Calculated properties

When WSe2 (2H polytype, P63/mmc) containing 5.0×10²⁰ Br atoms per cm³ on 1.56% of its Se lattice sites (bulk layered material, ordered neutral dopants, lattice constants fixed at pristine r2SCAN+rVV10 values, SOC neglected) is calculated with r2SCAN on r2SCAN+rVV10 geometries (remark: the same calculation in HSE06 missed its lab check), the calculated energy gap change due to doping, between the band edges of host character is -0.046 eV.
When cubic SrTiO3 (Pm-3m) containing 2.1×10²¹ cm⁻³ substitutional Cl on O sites (4.17% site fraction) (periodic neutral impurities, r2SCAN lattice of the undoped host, spin-orbit coupling neglected) is calculated with LAK on r2SCAN geometries (remark: the same calculation in HSE06 missed its lab check; forms that distort the whole host were lower), the calculated energy gap change due to doping, between the band edges of host character is 0.133 eV.
When V-doped β-Ga2O3 (C2/m, 1.67% of Ga sites substituted, 6.3×10²⁰ cm⁻³) (periodic neutral impurity centers, 6 O in the first coordination shell, pristine r2SCAN lattice vectors, non-SOC calculation) is calculated with LAK on r2SCAN geometries (remark: not checked against measurements; other states lie between the host-like edges), the calculated energy gap change due to doping, between the band edges of host character is 0.051 eV.
We ran LAK on r2SCAN+rVV10 geometries on WSe2 (2H polytype, P63/mmc) containing 6.7×10²⁰ Mo atoms per cm³ on 4.17% of its W lattice sites (bulk layered material, ordered neutral dopants, lattice constants fixed at pristine r2SCAN+rVV10 values, SOC neglected) (remark: the same calculation in HSE06 missed its lab check) and found that its calculated energy gap change due to doping, between the band edges of host character is -0.006 eV.
When InSb (F-43m) with Se replacing 1.56% of the Sb atoms (2.3×10²⁰ cm⁻³) (neutral dopants in a periodic supercell, lattice constants fixed at the undoped r2SCAN+rVV10 values, without SOC) is calculated with LAK on r2SCAN geometries (remark: the same calculation in HSE06 missed its lab check), the calculated energy gap change due to doping, between the band edges of host character is -0.077 eV.
We ran r²SCAN on InAlP2, P-4m2 phase, with 1.56% of P replaced by S (3.4 × 10^20 cm^-3) (non-SOC calculation, ordered alloy host at its undoped r2SCAN lattice constants, periodic neutral impurity array) (remark: the same calculation in HSE06 missed its lab check) and found that its calculated energy gap change due to doping, between the band edges of host character is -0.017 eV.
We ran r²SCAN on InAlP2:Ge (space group P-4m2) with Ge substituting 6.25% of P, [Ge_P] = 1.4×10²¹ cm⁻³ (non-SOC calculation, ordered alloy host at its undoped r2SCAN lattice constants, periodic neutral impurity array) (remark: the same calculation in HSE06 missed its lab check) and found that its calculated energy gap change due to doping, between the band edges of host character is -0.266 eV.
When CdS:Cl (wurtzite, P63mc) with Cl_S on 6.25% of the S sublattice, 1.2×10²¹ cm⁻³ (neutral dopants in a periodic supercell, lattice constants fixed at the undoped r2SCAN+rVV10 values, without SOC) is calculated with LAK on r2SCAN geometries (remark: the same calculation in HSE06 missed its lab check), the calculated energy gap change due to doping, between the band edges of host character is -0.102 eV.
When α-Ga2O3 (R-3c) doped with F on 2.08% of the O sites (1.3×10²¹ cm⁻³) (periodic neutral impurities, r2SCAN lattice of the undoped host, spin-orbit coupling neglected) is calculated with LAK on r2SCAN geometries (remark: the same calculation in HSE06 missed its lab check), the calculated energy gap change due to doping, between the band edges of host character is -0.066 eV.
We ran r²SCAN on Nb-substituted rutile GeO2 (P42/mnm) ([Nb] = 1.5×10²¹ cm⁻³, 4.17% of Ge sites) (periodic neutral impurities, r2SCAN lattice of the undoped host, spin-orbit coupling neglected) (remark: not checked against measurements; other states lie between the host-like edges) and found that its calculated energy gap change due to doping, between the band edges of host character is 0.231 eV.
When GaP (F-43m) with Sn replacing 1.56% of the Ga atoms (3.9×10²⁰ cm⁻³) (periodic neutral impurities, r2SCAN lattice of the undoped host, spin-orbit coupling neglected) is calculated with r²SCAN (remark: the same calculation in HSE06 missed its lab check), the calculated energy gap change due to doping, between the band edges of host character is -0.028 eV.
We ran r²SCAN on Ga-substituted AlN (P63mc, Al-site dopant fraction 2.78%, dopant concentration 1.3×10²¹ cm⁻³) (periodic neutral impurities, r2SCAN lattice of the undoped host, spin-orbit coupling neglected) (remark: the same calculation in HSE06 missed its lab check) and found that its calculated energy gap change due to doping, between the band edges of host character is -0.079 eV.